Computed values

revTPSS gives Hf2ZrTi2N5 in Imm2, #44 (+3% biaxial strain in the (001) plane) a DOS within ~0.2 eV of EF of 0.376 states/eV per atom.

optB88-vdW predicts that SbNbTe4 in P-6m2, #187 (at 2 GPa) has a DOS within ~0.2 eV of EF of 0.840 states/eV per atom.